{"formula": "RbKAgF6 (rubidium potassium silver fluoride)", "sg": "Cm", "xc": "r2SCAN", "Rb RMS displacement per axis at 298 K [Å]": 0.128, "K RMS displacement per axis at 298 K [Å]": 0.159, "Ag RMS displacement per axis at 298 K [Å]": 0.110, "F RMS displacement per axis at 298 K [Å]": 0.155}
{"formula": "Cs2IrTe3O12", "sg": "C2/m", "xc": "r2SCAN", "Cs RMS displacement per axis at 298 K [Å]": 0.119, "Ir RMS displacement per axis at 298 K [Å]": 0.053, "Te RMS displacement per axis at 298 K [Å]": 0.054, "O RMS displacement per axis at 298 K [Å]": 0.093}
{"formula": "RbLaW2O8 (rubidium lanthanum tungsten oxide)", "sg": "C2/m", "xc": "r2SCAN", "Rb RMS displacement per axis at 298 K [Å]": 0.113, "La RMS displacement per axis at 298 K [Å]": 0.078, "W RMS displacement per axis at 298 K [Å]": 0.070, "O RMS displacement per axis at 298 K [Å]": 0.096}
{"formula": "SrMg3(P2O7)2", "sg": "P21/c", "xc": "r2SCAN", "Sr RMS displacement per axis at 298 K [Å]": 0.089, "Mg RMS displacement per axis at 298 K [Å]": 0.077, "P RMS displacement per axis at 298 K [Å]": 0.065, "O RMS displacement per axis at 298 K [Å]": 0.085}
{"formula": "TlSmTe2", "sg": "R-3m", "xc": "r2SCAN+rVV10", "Tl RMS displacement per axis at 298 K [Å]": 0.150, "Sm RMS displacement per axis at 298 K [Å]": 0.101, "Te RMS displacement per axis at 298 K [Å]": 0.102}
{"formula": "ZnP2", "sg": "Pna21", "xc": "r2SCAN", "Zn RMS displacement per axis at 298 K [Å]": 0.091, "P RMS displacement per axis at 298 K [Å]": 0.079}
{"formula": "BaMg2(PO4)2", "sg": "R-3", "xc": "r2SCAN", "Ba RMS displacement per axis at 298 K [Å]": 0.095, "Mg RMS displacement per axis at 298 K [Å]": 0.076, "P RMS displacement per axis at 298 K [Å]": 0.064, "O RMS displacement per axis at 298 K [Å]": 0.082}
{"formula": "MgGeB2O6", "sg": "C2/c", "xc": "r2SCAN", "Mg RMS displacement per axis at 298 K [Å]": 0.063, "Ge RMS displacement per axis at 298 K [Å]": 0.056, "B RMS displacement per axis at 298 K [Å]": 0.061, "O RMS displacement per axis at 298 K [Å]": 0.063}